La2CuNiO6 [C2/m] / r2SCAN meta-GGA / net magnetic moment 0.10 μB/atom
LiBaSr<sub>2</sub>CuSc<sub>2</sub>O<sub>5</sub>Te<sub>2</sub> [#119] / r2SCAN meta-GGA / volume 17.8 Å³/atom
Li<sub>2</sub>Mg<sub>3</sub>SnP<sub>4</sub> [#111] / r2SCAN meta-GGA / volume 21.0 Å³/atom
BeGa2SnAs4 [I-4] / HSE06 hybrid DFT / calculated least direct gap 1.43 eV
CrPO<sub>4</sub> [#62] / r2SCAN meta-GGA / net magnetic moment 0.00 μB/atom
K5Li5Tl2Ba5Zn6GeF36 [Cm] / r2SCAN meta-GGA / density 5.04 g/cm³ / energy above competing phases 29 meV/atom / cohesive energy 4.30 eV/atom
TlCa<sub>2</sub>VRe<sub>2</sub>O<sub>12</sub> [#15] / a learned potential, on a structure that the potential relaxed and DFT didn't / volume by a learned potential, on a structure that it relaxed and DFT didn't 13.81 Å³ per atom / formation energy by a learned potential, on a structure that it relaxed and DFT didn't -2.214 eV per atom / energy above rivals by a learned potential, on a structure that it relaxed and DFT didn't 8 meV per atom
ScNiB2 [Cmcm], (150) surface, no spin / r2SCAN meta-GGA / surface energy 2.31 J/m2
Tl<sub>2</sub>GeO<sub>3</sub> [#36] / HSE06 with spin-orbit coupling where it matters, at 300 K / density-of-states mass of the electrons in HSE06 1.06 mₑ
BaHfAs<sub>2</sub> [#166], (10-14) facet / r2SCAN+rVV10 / work function 3.51 eV
Mg<sub>3</sub>RuI<sub>8</sub> [#186] / HSE06+D3 / calculated band gap 2.92 eV
HfTi<sub>7</sub>O<sub>16</sub> [#111] / r2SCAN meta-GGA / net magnetic moment 0.00 μB/atom
KPt<sub>4</sub>CdSi<sub>2</sub> [#121] / r2SCAN meta-GGA / net magnetic moment 0.00 μB/atom
LiZn<sub>8</sub>Zr<sub>9</sub>N<sub>18</sub> [#156] / r2SCAN meta-GGA / calculated band gap 0.00 eV
CsNiAl<sub>2</sub>Si [#129] / r2SCAN+rVV10 / formation energy -0.28 eV/atom
Hf<sub>5</sub>TiO<sub>12</sub> [#1], interstitial He atom / r2SCAN meta-GGA / change of the cell's net moment with one He atom added 0.00 μB
Ba<sub>12</sub>Zn<sub>11</sub>PdZr<sub>2</sub>S<sub>28</sub> [#1] / HSEsol / net magnetic moment 0.00 μB/atom
Tb<sub>3</sub>Mg<sub>2</sub>B<sub>4</sub> [#164] / r2SCAN+rVV10 / bulk modulus 78 GPa
Zr<sub>2</sub>Ge<sub>3</sub>Te [#63] / r2SCAN meta-GGA / density 6.92 g/cm³ / energy above competing phases -2 meV/atom / cohesive energy 4.98 eV/atom / states at Fermi level 0.23 per eV per atom
YHf<sub>2</sub>N<sub>2</sub> [#166], (01-15) facet / r2SCAN meta-GGA / work function 3.24 eV
ZrSb2 [Pnma], (102) surface / r2SCAN meta-GGA / surface energy 0.89 J/m2
Mo4Ge3Si5 [P4/nmm] / r2SCAN meta-GGA / formation energy -0.32 eV/atom
CdZnO<sub>2</sub> [#33] / r2SCAN+rVV10 / shear modulus 25 GPa / Young's modulus 70 GPa
AlTaN2 [P63/mmc] / r2SCAN meta-GGA / bulk modulus 319 GPa
Sc<sub>2</sub>MoC<sub>2</sub>Cl [#164] / r2SCAN meta-GGA / formation energy -0.97 eV/atom
Zr<sub>5</sub>Cd<sub>4</sub>SnB<sub>8</sub> [#156] / r2SCAN meta-GGA / energy above competing phases 61 meV/atom / states at Fermi level 0.22 per eV per atom
HfO2 [Pca21] / r2SCAN meta-GGA / formation energy -3.78 eV/atom; vs measured: HfO2 (phase not stated): formation enthalpy -3.84 eV/atom (298 K)
SrCaN [#166] / vdW-DF-cx / density 3.05 g/cm³ / energy above competing phases 17 meV/atom / states at Fermi level 0.31 per eV per atom
Co<sub>4</sub>Zn<sub>3</sub>Ga<sub>7</sub> [#194], (0001) facet / r2SCAN+rVV10 / surface energy 1.29 J/m2
ThPaSe<sub>4</sub> [#10], (001) facet / r2SCAN+D4 / work function 4.40 eV
ZrTaOs<sub>2</sub> [#225] / r2SCAN+rVV10 / energy above competing phases 76 meV/atom / states at Fermi level 0.75 per eV per atom
La<sub>7</sub>GaN<sub>4</sub> [#123] / r2SCAN meta-GGA / volume 23.2 Å³/atom